Simulation summary

r²SCAN gives Pd₈ZnAs₂ (Cm, No. 8) a plasma frequency ωp of 3.82 eV, a root mean square (RMS) electron velocity on the Fermi surface of 4.27 ×10⁵ m/s, a bulk resistivity × electron mean free path of 15.1 ×10⁻¹⁶ Ω m², a smallest intraband plasma frequency of 3.38 eV, a plasma frequency along the direction where it is highest of 4.47 eV and a product of resistivity and electron mean free path along the most favourable axis of 11.5 ×10⁻¹⁶ Ω m². r²SCAN predicts that Ba₂Pt₃AuGe₄ (P4̄m2, No. 115) has a plasma frequency ωp of 4.33 eV, a root mean square (RMS) electron velocity on the Fermi surface of 5.54 ×10⁵ m/s, a bulk resistivity × electron mean free path of 15.5 ×10⁻¹⁶ Ω m², a smallest intraband plasma frequency of 3.00 eV, a plasma frequency along the direction where it is highest of 4.87 eV and a product of resistivity and electron mean free path along the most favourable axis of 11.9 ×10⁻¹⁶ Ω m². r²SCAN predicts that Ti₃Ta₃N (Fd3̄m, No. 227) has a plasma frequency ωp of 2.04 eV, a root mean square (RMS) electron velocity on the Fermi surface of 1.61 ×10⁵ m/s and a bulk resistivity × electron mean free path of 21.5 ×10⁻¹⁶ Ω m². r²SCAN gives Y₅Ru₄Pt (P4/mmm, No. 123) a plasma frequency ωp of 5.25 eV, a root mean square (RMS) electron velocity on the Fermi surface of 6.56 ×10⁵ m/s, a bulk resistivity × electron mean free path of 12.4 ×10⁻¹⁶ Ω m², a smallest intraband plasma frequency of 5.09 eV, a plasma frequency along the direction where it is highest of 5.34 eV and a product of resistivity and electron mean free path along the most favourable axis of 11.8 ×10⁻¹⁶ Ω m². r²SCAN gives ZrTaZn₄ (F4̄3m, No. 216) a plasma frequency ωp of 2.85 eV, a root mean square (RMS) electron velocity on the Fermi surface of 3.00 ×10⁵ m/s and a bulk resistivity × electron mean free path of 20.4 ×10⁻¹⁶ Ω m². r²SCAN predicts that Pt2NiIn (I4/mmm) has a plasma frequency ωp of 5.69 eV, a root mean square (RMS) electron velocity on the Fermi surface of 6.00 ×10⁵ m/s, a bulk resistivity × electron mean free path of 11.0 ×10⁻¹⁶ Ω m², a smallest intraband plasma frequency of 5.26 eV, a plasma frequency along the direction where it is highest of 6.46 eV and a product of resistivity and electron mean free path along the most favourable axis of 9.70 ×10⁻¹⁶ Ω m². r²SCAN predicts that YCr₂C₂ (Fddd, No. 70) has a plasma frequency ωp of 1.98 eV, a root mean square (RMS) electron velocity on the Fermi surface of 2.29 ×10⁵ m/s, a bulk resistivity × electron mean free path of 31.0 ×10⁻¹⁶ Ω m², a smallest intraband plasma frequency of 1.68 eV, a plasma frequency along the direction where it is highest of 2.29 eV and a product of resistivity and electron mean free path along the most favourable axis of 24.6 ×10⁻¹⁶ Ω m². r²SCAN predicts that VFe₅Ni₆ (C2/m, No. 12) has a plasma frequency ωp of 4.22 eV, a root mean square (RMS) electron velocity on the Fermi surface of 3.77 ×10⁵ m/s, a bulk resistivity × electron mean free path of 11.7 ×10⁻¹⁶ Ω m², a smallest intraband plasma frequency of 3.84 eV, a plasma frequency along the direction where it is highest of 4.43 eV and a product of resistivity and electron mean free path along the most favourable axis of 10.3 ×10⁻¹⁶ Ω m². r²SCAN gives Y2Mg2Ni15 (R-3m) a plasma frequency ωp of 3.28 eV, a root mean square (RMS) electron velocity on the Fermi surface of 2.60 ×10⁵ m/s, a bulk resistivity × electron mean free path of 14.7 ×10⁻¹⁶ Ω m², a smallest intraband plasma frequency of 3.13 eV, a plasma frequency along the direction where it is highest of 3.35 eV and a product of resistivity and electron mean free path along the most favourable axis of 14.6 ×10⁻¹⁶ Ω m². r²SCAN predicts that HfZrNi (Fmmm) has a plasma frequency ωp of 2.51 eV, a root mean square (RMS) electron velocity on the Fermi surface of 2.46 ×10⁵ m/s, a bulk resistivity × electron mean free path of 20.8 ×10⁻¹⁶ Ω m², a smallest intraband plasma frequency of 2.46 eV, a plasma frequency along the direction where it is highest of 2.53 eV and a product of resistivity and electron mean free path along the most favourable axis of 20.1 ×10⁻¹⁶ Ω m². r²SCAN gives LaAgZn₃ (P6₃/mmc, No. 194) a plasma frequency ωp of 3.99 eV, a root mean square (RMS) electron velocity on the Fermi surface of 4.66 ×10⁵ m/s, a bulk resistivity × electron mean free path of 15.4 ×10⁻¹⁶ Ω m², a smallest intraband plasma frequency of 3.62 eV, a plasma frequency along the direction where it is highest of 4.63 eV and a product of resistivity and electron mean free path along the most favourable axis of 11.1 ×10⁻¹⁶ Ω m². r²SCAN gives CrNb₂Te₄ (C2/m, No. 12) a plasma frequency ωp of 1.18 eV, a root mean square (RMS) electron velocity on the Fermi surface of 2.13 ×10⁵ m/s, a bulk resistivity × electron mean free path of 82.0 ×10⁻¹⁶ Ω m², a smallest intraband plasma frequency of 0.86 eV, a plasma frequency along the direction where it is highest of 1.40 eV and a product of resistivity and electron mean free path along the most favourable axis of 59.4 ×10⁻¹⁶ Ω m². r²SCAN predicts that Ca2PdGa5 (Cmcm) has a plasma frequency ωp of 3.34 eV, a root mean square (RMS) electron velocity on the Fermi surface of 5.54 ×10⁵ m/s, a bulk resistivity × electron mean free path of 26.8 ×10⁻¹⁶ Ω m², a smallest intraband plasma frequency of 2.55 eV, a plasma frequency along the direction where it is highest of 4.13 eV and a product of resistivity and electron mean free path along the most favourable axis of 18.4 ×10⁻¹⁶ Ω m². r²SCAN gives ZrNbSi (I4/mmm, No. 139) a plasma frequency ωp of 4.49 eV, a root mean square (RMS) electron velocity on the Fermi surface of 5.58 ×10⁵ m/s, a bulk resistivity × electron mean free path of 14.4 ×10⁻¹⁶ Ω m², a smallest intraband plasma frequency of 3.51 eV, a plasma frequency along the direction where it is highest of 4.91 eV and a product of resistivity and electron mean free path along the most favourable axis of 12.5 ×10⁻¹⁶ Ω m². r²SCAN+rVV10 gives Ag₄Cl₆F (C2, No. 5) a plasma frequency ωp of 1.95 eV, a root mean square (RMS) electron velocity on the Fermi surface of 2.57 ×10⁵ m/s, a bulk resistivity × electron mean free path of 35.9 ×10⁻¹⁶ Ω m², a smallest intraband plasma frequency of 1.19 eV, a plasma frequency along the direction where it is highest of 2.87 eV and a product of resistivity and electron mean free path along the most favourable axis of 18.3 ×10⁻¹⁶ Ω m². r²SCAN predicts that Sr5SnGe2 (I4/mcm) has a plasma frequency ωp of 0.50 eV, a root mean square (RMS) electron velocity on the Fermi surface of 1.93 ×10⁵ m/s, a bulk resistivity × electron mean free path of 434 ×10⁻¹⁶ Ω m², a smallest intraband plasma frequency of 0.33 eV, a plasma frequency along the direction where it is highest of 0.56 eV and a product of resistivity and electron mean free path along the most favourable axis of 325 ×10⁻¹⁶ Ω m². r²SCAN predicts that LaPd₂Au (P4/mmm, No. 123) has a plasma frequency ωp of 3.82 eV, a root mean square (RMS) electron velocity on the Fermi surface of 6.90 ×10⁵ m/s, a bulk resistivity × electron mean free path of 25.6 ×10⁻¹⁶ Ω m², a smallest intraband plasma frequency of 3.82 eV, a plasma frequency along the direction where it is highest of 3.84 eV and a product of resistivity and electron mean free path along the most favourable axis of 25.3 ×10⁻¹⁶ Ω m². r²SCAN gives Sc2CrGaC (P4/mmm) a plasma frequency ωp of 3.32 eV, a root mean square (RMS) electron velocity on the Fermi surface of 3.91 ×10⁵ m/s, a bulk resistivity × electron mean free path of 18.6 ×10⁻¹⁶ Ω m², a smallest intraband plasma frequency of 3.00 eV, a plasma frequency along the direction where it is highest of 3.47 eV and a product of resistivity and electron mean free path along the most favourable axis of 18.1 ×10⁻¹⁶ Ω m². r²SCAN predicts that V6NiIr (Pm-3) has a plasma frequency ωp of 2.73 eV, a root mean square (RMS) electron velocity on the Fermi surface of 1.93 ×10⁵ m/s and a bulk resistivity × electron mean free path of 14.3 ×10⁻¹⁶ Ω m². r²SCAN predicts that Th₂Rh₅Ge₂ (P4/mmm, No. 123) has a plasma frequency ωp of 3.30 eV, a root mean square (RMS) electron velocity on the Fermi surface of 4.80 ×10⁵ m/s, a bulk resistivity × electron mean free path of 24.1 ×10⁻¹⁶ Ω m², a smallest intraband plasma frequency of 2.73 eV, a plasma frequency along the direction where it is highest of 3.55 eV and a product of resistivity and electron mean free path along the most favourable axis of 19.6 ×10⁻¹⁶ Ω m². r²SCAN gives YCo₃ZnB (P6/mmm, No. 191) a plasma frequency ωp of 3.65 eV, a root mean square (RMS) electron velocity on the Fermi surface of 3.27 ×10⁵ m/s, a bulk resistivity × electron mean free path of 14.7 ×10⁻¹⁶ Ω m², a smallest intraband plasma frequency of 3.38 eV, a plasma frequency along the direction where it is highest of 4.14 eV and a product of resistivity and electron mean free path along the most favourable axis of 14.1 ×10⁻¹⁶ Ω m². r²SCAN predicts that Ba3Pd3Ga (C2/m) has a plasma frequency ωp of 2.27 eV, a root mean square (RMS) electron velocity on the Fermi surface of 3.70 ×10⁵ m/s, a bulk resistivity × electron mean free path of 38.1 ×10⁻¹⁶ Ω m², a smallest intraband plasma frequency of 1.73 eV, a plasma frequency along the direction where it is highest of 2.83 eV and a product of resistivity and electron mean free path along the most favourable axis of 26.4 ×10⁻¹⁶ Ω m². r²SCAN predicts that SrAg₂Ga₂ (I4/mmm, No. 139) has a plasma frequency ωp of 6.24 eV, a root mean square (RMS) electron velocity on the Fermi surface of 8.53 ×10⁵ m/s, a bulk resistivity × electron mean free path of 11.3 ×10⁻¹⁶ Ω m², a smallest intraband plasma frequency of 4.56 eV, a plasma frequency along the direction where it is highest of 6.92 eV and a product of resistivity and electron mean free path along the most favourable axis of 9.29 ×10⁻¹⁶ Ω m². r²SCAN predicts that Co₄IrGa₅ (P4/mmm, No. 123) has a plasma frequency ωp of 4.33 eV, a root mean square (RMS) electron velocity on the Fermi surface of 5.63 ×10⁵ m/s, a bulk resistivity × electron mean free path of 15.3 ×10⁻¹⁶ Ω m², a smallest intraband plasma frequency of 3.01 eV, a plasma frequency along the direction where it is highest of 4.86 eV and a product of resistivity and electron mean free path along the most favourable axis of 12.0 ×10⁻¹⁶ Ω m².